DFT results

LDA gives InBAl₂As₄ (Pm) an E_form of -0.15 eV/atom. PBEsol predicts that a two-dimensional structure of W₂SnS₃Se₃ has an E_form of -0.31 eV/atom. PET-MAD-S 1.6 (machine-learned potential) predicts that Ga₂In₄P₃As₃ (Cm) has an E_form of -0.39 eV/atom. vdW-DF-cx predicts that SnHfS₃Se (P3m1) (remark: doubtful: it includes the strain energy of another functional's geometry) has an E_form of -1.03 eV/atom.